According to r2SCAN, orthorhombic Yb-Rh-In compound YbRhIn [Pnma] has a σ_abs/V for a small spherical nanoparticle in water at λ = 400–700 nm of 18 μm²/μm³ and a σ_abs/V for a small spherical nanoparticle in water at λ = 700–1350 nm of 5.4 μm²/μm³.

At the r2SCAN+rVV10 level, monoclinic C₃H₃NOS₂ [P2₁/c] shows a ⟨q_Bader⟩(C) of 0.46 e, a ⟨q_Bader⟩(H) of 0.27 e, a ⟨q_Bader⟩(O) of -1.23 e, a ⟨q_Bader⟩(N) of -1.34 e and a ⟨q_Bader⟩(S) of 0.20 e.

At the r2SCAN level, orthorhombic La-Pt-Sn compound La₂PtSn₄ [Amm2] shows a G of 33.3 GPa, a Young's modulus of 85.9 GPa, a Poisson's ratio of 0.29, a density ρ of 8.19 g/cm^3, a bulk modulus of 67.3 GPa and a universal anisotropic index of 0.42.

At the r2SCAN+U level, monoclinic calcium manganese niobium oxide (Ca₂MnNbO₆) [P2₁/m] shows a magnitude of the Nb quadrupole coupling constant of 68.3 MHz and a highest nuclear quadrupole resonance frequency of niobium of 11.3 MHz.

At the r2SCAN level, orthorhombic gadolinium gallium germanide (Gd₂GaGe) [Amm2] shows a L* value of 73, a CIELAB red-green coordinate a* of 0.00, a CIELAB b* (+ yellow, − blue) of 0.00 and a CIE 1976 a,b chroma of 0.00.

At the r2SCAN+rVV10 level, orthorhombic BaSb₂Te₄ [Fdd2] shows an average QTAIM atomic volume of Ba of 28.4 Å3, an average QTAIM atomic volume of Sb of 28.4 Å3 and an average QTAIM atomic volume of Te of 42.4 Å3.

At the r2SCAN+U level, rhombohedral sodium thallium cerium bromide (Na₂TlCeBr₆) [R3] shows an E(VB) − E(VB−1) in the spin channel of the valence-band maximum of 0.80 eV and an E_VBM − E_VBM(opposite spin) of 0.79 eV.

At the r2SCAN level, orthorhombic tungsten molybdenum boride (WMoB) [Fmmm] shows a shortest W–B bond length of 2.37 angstrom and a shortest Mo–B bond length of 2.38 angstrom.

At the r2SCAN level, orthorhombic Ca-Cu-Zn compound Ca₂Cu₅Zn₅ [Pmmm] shows a smallest copper–copper separation d_min of 2.51 angstrom, a shortest Cu–Zn bond length of 2.52 angstrom and a shortest Ca–Cu bond length of 2.99 angstrom.

At the HSE06 level, monoclinic Hf₂P₂O₁₂Se [Cc] shows a computed energy band gap of 5.6 eV.

At the r2SCAN+rVV10 level, CdBeBr4 [P-42c] shows a 4d orbital population per Cd atom (occupied states) of 10, a DOS-weighted average of E − E_VBM over occupied Cd 4d states of -7.11 eV, a 4p orbital population per Br atom (occupied states) of 5.4 and a DOS-weighted average of E − E_VBM over occupied Br 4p states of -1.47 eV.

According to r2SCAN, monoclinic Ti-Ta-W compound Ti₂Ta₃W₂ [C2/m] has a cell volume per atom of 17 Å³/atom.